Simulation summary

Task: estimate the r2SCAN+rVV10 result for magnesium boron nitride [#176].
Answer: heat of formation -1.06 eV per atom

Q: What does r2SCAN+D4 give for BiScO3 [R-3]?
A: The heat of formation is -2.55 eV per atom.

Q: What does r2SCAN+rVV10 give for LuBa2LiSi2 [#115]?
A: The heat of formation is -0.54 eV per atom.

Q: What does r²SCAN give for cubic perovskite strontium hafnium sulfide?
A: The heat of formation is -1.95 eV per atom.

Task: estimate the r²SCAN result for Al3LaC3 [#223].
Answer: heat of formation -0.17 eV per atom

Task: estimate the r²SCAN result for Pt2K4B [#139].
Answer: heat of formation -0.19 eV per atom

Task: estimate the r²SCAN result for Mg2Lu3Sb3O14 [#166].
Answer: heat of formation -2.67 eV per atom

Q: What does r2SCAN+rVV10 give for damiaoite (In2Pt)?
A: The heat of formation is -0.59 eV per atom.

Q: What does r2SCAN+rVV10 give for CaCs2Br4 [#139]?
A: The heat of formation is -2.19 eV per atom.

Task: estimate the r²SCAN result for Be2RbF5 [#213].
Answer: heat of formation -3.42 eV per atom

Task: estimate the r2SCAN+rVV10 result for PdNiO4 [#14].
Answer: heat of formation -0.68 eV per atom

Q: What does r²SCAN give for Cu2Ni5 [#71]?
A: The heat of formation is 0.05 eV per atom.

Task: estimate the r²SCAN result for La3WO6Cl3 [P63/m].
Answer: heat of formation -3.22 eV per atom

Q: What does r²SCAN give for TlZr2N [#194]?
A: The heat of formation is -1.12 eV per atom.

Task: estimate the optB86b-vdW result for GaAlPSe [R3m].
Answer: heat of formation -0.61 eV per atom

Q: What does r²SCAN give for PdLaGe2 [#63]?
A: The heat of formation is -0.89 eV per atom.

Q: What does r²SCAN give for Ir3Dy2Ge5 [#72]?
A: The heat of formation is -0.79 eV per atom.

Q: What does r2SCAN+rVV10 give for ThNF [R-3m]?
A: The heat of formation is -3.06 eV per atom.

Task: estimate the PBEsol result for Os3ReB4 [#187].
Answer: heat of formation -0.28 eV per atom

Q: What does r²SCAN give for CdPbAs4P10 [Pnma]?
A: The heat of formation is -0.06 eV per atom.

Task: estimate the r²SCAN result for Pr4Zn2P2O5 [P63mc].
Answer: heat of formation -2.56 eV per atom

Q: What does HSE06 give for MgInBr3 [Pnma]?
A: The heat of formation is -1.28 eV per atom.

Q: What does r²SCAN give for SmNiSb [P63/mmc]?
A: The heat of formation is -0.92 eV per atom.

Task: estimate the PBE result for In3Lu2Cs [#139] (ISPIN = 1).
Answer: heat of formation -0.20 eV per atom

Task: estimate the r2SCAN+rVV10 result for Cd2Br3 [P-3m1].
Answer: heat of formation -0.91 eV per atom

Q: What does r²SCAN give for Pd2Pt2Se [Cmcm]?
A: The heat of formation is -0.12 eV per atom.

Task: estimate the r²SCAN result for Ca5Sb3F [#62].
Answer: heat of formation -1.78 eV per atom

Q: What does r²SCAN give for KBaAs [F-43m]?
A: The heat of formation is -0.97 eV per atom.

Task: estimate the r2SCAN+rVV10 result for TiThSb [#139].
Answer: heat of formation -0.71 eV per atom

Q: What does r²SCAN give for AlThGeSi [#63]?
A: The heat of formation is -0.43 eV per atom.

Q: What does r²SCAN give for Al4TbCa [#216]?
A: The heat of formation is -0.46 eV per atom.

Task: estimate the PBEsol result for Sn2Sc4C [#139].
Answer: heat of formation -0.80 eV per atom